First-principles data

[transition-state theory on optB88-vdW//r2SCAN+rVV10 (no better than guessing on published processes)] bare W(110) versus amorphous TiO2 with 4.1 OH per nm², initial uptake of tetrakis(dimethylamido)hafnium after the inhibitor acetic acid (100 Pa; a full layer wherever it stays), precursor at 10 Pa (remark: r2SCAN+rVV10 missed its lab check on sticking probabilities; first steps on ideal surfaces, not a film's selectivity; one patch of a glass that a learned potential made; the limits are for a further step that takes 1 s or no time; this approach missed its lab check on selectivity; uptake on TiO2 is rough; uptake on W(110) is rough): lower bound on log10 of the ratio of uptake rates, W(110) to TiO2, at 150 °C = -30.1, lower bound on log10 of the ratio of uptake rates, W(110) to TiO2, at 250 °C = -24.7, lower bound on log10 of the ratio of uptake rates, W(110) to TiO2, at 350 °C = -21.0, upper limit of the common logarithm of the uptake rate on W(110) divided by that on TiO2, 150 °C = -21.9, upper limit of the common logarithm of the uptake rate on W(110) divided by that on TiO2, 250 °C = -15.5, upper limit of the common logarithm of the uptake rate on W(110) divided by that on TiO2, 350 °C = -11.2